Simulation summary

Mo/Ir(2 ML)/Ru(0001) (single adatom, pseudomorphic film) by RPBE (remark: the same calculation in r2SCAN+rVV10 missed its lab check on metal adatoms; the added element's arrangement is assumed) -> energy of adsorption from the free atom (negative for stable adsorption) -5.072 eV
single Ru adatom on the Ru/Cu(100) surface alloy with 25% Ru in the top layer by RPBE (remark: the same calculation in r2SCAN+rVV10 missed its lab check on metal adatoms; the slab's magnetism may be an artefact; the added element's arrangement is assumed) -> energy of adsorption from the free atom (negative for stable adsorption) -4.239 eV